SG4 gives CsPRb₂ (Fm-3m, no. 225) an elastic constant C44 of 10.44 GPa, a ν_VRH of 0.299, a polycrystalline longitudinal sound velocity of 2.488 km s⁻¹, an aggregate shear-wave velocity VS of 1.331 km s⁻¹ and a Debye temperature (elastic) of 133.9 K.

PET-MAD-S 1.6 (machine-learned potential) gives HMgPRa (P3m1, no. 156) an elastic constant C44 of 21.36 GPa, a ν_VRH of 0.308, a polycrystalline longitudinal sound velocity of 3.679 km s⁻¹, an aggregate shear-wave velocity VS of 1.936 km s⁻¹ and a Debye temperature (elastic) of 224.8 K.